First-principles data

| Crystal | Symmetry | Theory | Result |
|---|---|---|---|
| Pt2SeI2 | I-4m2 | r2SCAN+rVV10 | magnetic moment 0.00 μB/atom |
| ThMn₇O₁₂ | P1 | r²SCAN | magnetic moment 0.15 μB/atom |
| K6Te5 | P31m | PBE | magnetic moment 0.00 μB/atom |
| AcRhTe | P213 | r2SCAN+rVV10 | incompressibility 80 GPa |
| MnAgCl₃ | Cmc2₁ | r2SCAN+rVV10 | maximum magnetic moment on an individual atom 4.40 μ_B; μ0M 0.00 T; FM stabilisation energy against the most favourable competing order -27 meV per magnetic atom |
| Sc₄B₃C₄ | Cmmm | r²SCAN | magnetic moment 0.00 μB/atom |
| CoWN2 | P63/mmc | r²SCAN | ΔHf -0.24 eV atom⁻¹ |
| Rb4OI2 | I4/mmm | PBE | ρ_calc 3.45 g/cm³; decomposition energy (negative if stable) -3 meV/atom; E_coh 2.56 eV atom⁻¹ |